Simulation summary

Crystal; System; Theory; Remark; Binding energy to a neighboring Mo vacancy (positive = attractive) [eV]
Pd_Mo substitutional defect in amorphous Mo2C; mean across local environments, one per site; RPBE on r2SCAN geometries; "not checked against measurements; a learned potential made the glass; sites were chosen for an easy hop of the host's atom"; 0.43